Simulation summary

Cu2GeS2Se (Imm2), (010) surface, 16.8 Å film
functional: r²SCAN
conduction band minimum below the vacuum level: 4.59 eV

CuIrS2 (C2/m), (100) surface, 11.7 Å film
functional: GGA-PBEsol
conduction band minimum below the vacuum level: 3.65 eV

orthorhombic Ag₂SnTe₃ (1 1 0) surface (Cmc2₁, #36), 20.2 Å slab
functional: HSE
conduction band minimum below the vacuum level: 4.37 eV

orthorhombic Cu₂NiO₃ (1 0 0) surface (Pmmn, #59), 7.9 Å slab
functional: r²SCAN
remark: not the ground state
conduction band minimum below the vacuum level: 4.57 eV